Calculations on C1 Si1 in P3m1 (-3% uniaxial strain along [11-20]) with HSE06 hybrid DFT yield a lattice parameter along the a axis of 3.065 Å, a unit-cell parameter c of 12.60 Å, a ρ_calc of 3.310 g/cm^3, an average distance from each atom to its closest neighbor of 1.859 Å, a minimum first-shell distance around C of 1.858 Å and a largest C–ligand distance in the first coordination shell of 1.887 Å. As measured, unstrained C1 Si1 (phase not stated) has a density of 3.18 g/cm³ (ceramic, sintered).

With r2SCAN meta-GGA, we obtain for Mg1 O4 Ru1 in Pnc2 (+0.8% biaxial strain in the (001) plane) a lattice parameter along the a axis of 5.070 Å, a b of 4.531 Å, a unit-cell parameter c of 5.517 Å, a ρ_calc of 4.962 g/cm^3, an average distance from each atom to its closest neighbor of 1.884 Å and a minimum first-shell distance around Mg of 2.018 Å.

With r2SCAN meta-GGA, we obtain for In1 Mg3 Ni2 Rh2 in Fmmm (+3% biaxial strain in the (100) plane) a lattice parameter along the a axis of 6.091 Å, a b of 8.837 Å, a unit-cell parameter c of 8.970 Å, a ρ_calc of 7.029 g/cm^3, an average distance from each atom to its closest neighbor of 2.683 Å and a minimum first-shell distance around Rh of 2.683 Å.

Calculations on As1 Sc4 Se3 in Cmmm (+3% biaxial strain in the (001) plane) with r2SCAN meta-GGA yield a lattice parameter along the a axis of 7.989 Å, a b of 11.28 Å, a unit-cell parameter c of 3.781 Å, a ρ_calc of 4.794 g/cm^3, an average distance from each atom to its closest neighbor of 2.717 Å and a minimum first-shell distance around Se of 2.753 Å.

With r2SCAN meta-GGA, we obtain for YCu4Zn2 in I4/mmm a lattice parameter along the a axis of 6.392 Å, a unit-cell parameter c of 4.946 Å, a ρ_calc of 7.788 g/cm^3, an average distance from each atom to its closest neighbor of 2.494 Å, a minimum first-shell distance around Y of 2.803 Å and a largest Y–ligand distance in the first coordination shell of 3.010 Å.

Calculations on Al2 Be1 Te4 in I4̄ with r2SCAN meta-GGA yield a lattice parameter along the a axis of 5.883 Å, a unit-cell parameter c of 11.81 Å, a ρ_calc of 4.659 g/cm^3, an average distance from each atom to its closest neighbor of 2.528 Å and an avg. distance from Te to its 3 NNs of 2.586 Å.

Calculations on Cs1 I4 Li2 Rb1 in Imm2 (-2% biaxial strain in the (100) plane) with r2SCAN meta-GGA yield a lattice parameter along the a axis of 4.789 Å, a b of 8.117 Å, a unit-cell parameter c of 16.74 Å, a ρ_calc of 3.777 g/cm^3, an average distance from each atom to its closest neighbor of 2.999 Å and a minimum first-shell distance around Cs of 3.779 Å.

Calculations on Br1 I1 Pb1 in R3̄m (at 1 GPa) with HSE06+D3 yield a lattice parameter along the a axis of 4.478 Å, a unit-cell parameter c of 39.03 Å, a ρ_calc of 6.085 g/cm^3, an average distance from each atom to its closest neighbor of 3.122 Å, a minimum first-shell distance around I of 3.205 Å and a largest I–ligand distance in the first coordination shell of 3.205 Å.